At the HSE level, P on Si's site next to interstitial O in α-quartz SiO2 (space group P3221) (net spin 1 μB at charge 0 and 0 μB at charge -1, in a metastable form at charge 0) (remark: such energies were too low in their lab check) shows an Eem^vert (e⁻ capture, initial q = 0) of 2.74 eV, a vertical optical ionization energy, electron to the conduction band, initial charge state -1 of 6.92 eV, a photon energy of vertical emission on hole capture at charge -1, if radiative of 0.90 eV and a vertical absorption energy for exciting a valence band electron to the defect at charge 0 of 5.08 eV. According to r2SCAN with a full core hole, a random O atom in non-crystalline In–Ga–Zn oxide with [In]:[Ga]:[Zn] = 4:1:1 (non-defective) (remark: such values missed their lab check; a learned potential made the glass) has a mean O K-edge absorption threshold energy over the 3 sites coordinated to 2 In and 2 Zn (defined at 0.25 Mb, 1 eV broadening, energy axis calibrated on the measured ZnO peak) of 532.06 eV, an O K-edge onset for O bonded to 3 In (σ = 0.25 Mb, 1 eV broadening, calibrated to expt. ZnO peak, avg. of 6 sites) of 531.21 eV, a mean O K-edge absorption threshold energy over the 4 sites coordinated to 3 In and 1 Ga (defined at 0.25 Mb, 1 eV broadening, energy axis calibrated on the measured ZnO peak) of 532.03 eV, a mean O K-edge absorption threshold energy over the 12 sites coordinated to 3 In and 1 Zn (defined at 0.25 Mb, 1 eV broadening, energy axis calibrated on the measured ZnO peak) of 531.68 eV, an O K-edge onset for O bonded to 4 In (σ = 0.25 Mb, 1 eV broadening, calibrated to expt. ZnO peak, avg. of 8 sites) of 531.49 eV and a mean O K-edge absorption onset over the 3 sites bonded to 1 In, 1 Ga and 1 Zn (cross-section threshold 0.25 Mb, 1 eV broadening, calibrated to the measured ZnO peak) of 532.25 eV. At the PBEsol ΔSCF on r2SCAN+rVV10 geometries level, a surface W atom (bonded to 10 W, and to I of the adsorbate; level with the adsorbate-free surface's top heavy atom; one of 2 alike) beside intact adsorbed EtI on clean W(110) (coverage 0.88 × 10¹⁴ cm⁻²) (remark: its lab check passed, but had no case like this; at best metastable, as a reacted form is lower) shows a W 4f7/2 BE (vs. EF, one-point calibration to experiment) of 31.22 eV and a XPS chemical shift of W 4f7/2 from the substrate component of -0.18 eV. At the PW6B95-D3(BJ)//ωB97X-D3(BJ) level, gaseous Ru(CH3)2Cl2 shows a singlet energy relative to the triplet of 13.0 kJ/mol. At the rev-vdW-DF2 level, CH₂OH(ads) on PhEt/Mo(321) (PhEt coverage 1.2 nm⁻²) (1.67 nm² cell, PhEt: ethylbenzene) (remark: this method missed its lab check on clean surfaces) shows a formation energy taking CH₄(g), H₂O(g) and H₂(g) as reference states of 0.37 eV. At the harmonic transition-state theory on optB88-vdW//rev-vdW-DF2 level, the elementary reaction HfCl₄(ads) + SiI₃(ads) → HfCl₃(ads) + SiClI₃(ads) on the Si-terminated (210) surface of HfSi in the b < c < a setting (remark: the same calculation in rev-vdW-DF2 missed its lab check on barriers; an adsorbate has partly split; a pose with a barely broken bond is lower; close to its periodic image, so may depend on the cell's size; the barrier may be too low, as DFT didn't follow the whole path; a much lower path may exist) shows a log10 of the reverse reaction rate per site in s⁻¹ at unit coverages and 300 °C of 2.7. According to r²SCAN, tetragonal (P42/nmc) HfO2 with Sr on 6.25% of the cation sites and Nb on 12.5% of the cation sites (stress-free, one quasi-random Hf26Nb4Sr2O64 cell) (remark: not checked against measurements; the tetragonal cell is distorted, and is tetragonal only on average) has a short lattice constant of the pseudocubic cell of 5.080 Å, an intermediate pseudocubic lattice parameter of 5.106 Å and a largest of the three pseudocubic cell lengths of 5.327 Å. At the GGA-PBEsol level, interstitial N diffusion along the Σ3 (112)[1-10] symmetric tilt boundary of CsCl-type IrAl (remark: not checked against measurements) shows an energy of the defect at the boundary minus that of the same defect in bulk IrAl of -1.74 eV.